Simulation summary

## Ru$_2$Al$_3$ in I4/mmm, no. 139, substrate-free layer, 1.09 nm thick, parallel to the (110) plane, 5-layer slab
r2SCAN results
relaxed interlayer spacing (layers 1 and 2 from the top): 2.164 Å
relaxed interlayer spacing (layers 2 and 3 from the top): 2.174 Å
relaxed interlayer spacing (layers 3 and 4 from the top): 2.174 Å

## the reaction MoO2Br2* + SiI3* → MoO2Br* + SiBrI3* on Si-terminated Mo5Si3(110)
optB88-vdW//rev-vdW-DF2 results
remark: the same calculation in rev-vdW-DF2 missed its lab check; close to its periodic image, so may depend on the cell's size; the barrier may be far too high, as the top wasn't joined to the reactant; no saddle, as the path falls straight to the products
energy of the proposed path's top above the separately adsorbed reactants: 0.41 eV

## hydroxylated α-Al$_2$O$_3$(0001) surface with 15.3 bridging OH groups per nm², band of the bend of OH bonded to two Al (mixed with the Si-O stretch of O bonded to two Al and Si; the higher in wavenumber of 2 such; 7 modes per cell) at the reacting site before the step O-SiMe3* + ZnEt2 → O-ZnEt* + SiMe3Et (earlier: SiMe3(NMe2) binds at O-H and loses NMe2 as HNMe2), cell area 1.4 nm²
r²SCAN+rVV10 results
remark: not checked against measurements
infrared intensity (per cell, field normal to the surface): 300 km/mol

## gas-phase formation of RhClF$_5$ and SiCl$_3$F from RhF$_6$ and SiCl$_4$ via ligand exchange
CCSD(T)//ωB97X-D3(BJ) results
remark: not checked against measurements
reaction enthalpy at 298 K: -99.3 kJ/mol

## a-GaZnO (Ga:Zn = 5:1), O atom (bonded to 3 Ga at 1.81 to 2.00 Å), quenched structure 8, no defects
r2SCAN results
remark: such values missed their lab check; a learned potential made the glass
quadrupole coupling C_Q of ¹⁷O: 5.05 MHz
field-gradient asymmetry η: 0.42

## the gas-phase ligand exchange W(CH3)6 + Zn(C2H5)2 → W(C2H5)(CH3)5 + Zn(C2H5)(CH3)
ωB97X-D3(BJ) results
transition-state entropy at 298 K and 1 bar (relative to the separated reactants, singlet path, step 1 of 2): -215.8 J/(mol K)
zero-point contribution to the transition-state enthalpy (relative to the separated reactants, singlet path, step 1 of 2): 8.6 kJ/mol

## sinoite (disilicon dinitride oxide), nitrogen antisite on the oxygen site (NO), M$_{tot}$ = 2 μ_B at q = +1, M$_{tot}$ = 1 μ_B at q = 0, metastable state at q = 0
HSE06 results
remark: such energies were too low in their lab check
vertical emission energy if radiative (electron capture at charge +1): 5.28 eV
vertical photoionization energy (hole release from charge +1): 1.32 eV

## 4H-silicon carbide, silicon-site molybdenum (MoSi), 4H polytype, charge -1, spin 3/2, on the quasi-cubic site of Si, about Cs symmetry, nucleus: Si with 4 C at 1.85 to 1.91 Å, 3.16 Å from the atom with the most spin, mean of 2 alike
r²SCAN on HSE06 geometries results
remark: the isotropic part lacks core polarization
isotropic ²⁹Si hyperfine coupling a: -17.0 MHz
axial ²⁹Si hyperfine coupling b (A∥ = a + 2b): -0.78 MHz